First-principles data

With optB88-vdW//r2SCAN+rVV10, we obtain for butanethiol adsorbed on α-cristobalite SiO2(101) surface with 4.9 NH2 groups per nm² (supercell area of 1.63 nm²) (remark: not checked against measurements; the slab has a lower form; the surface is metastable, as it has a lower form) an E_ads of the molecule (negative = bound) of -0.80 eV.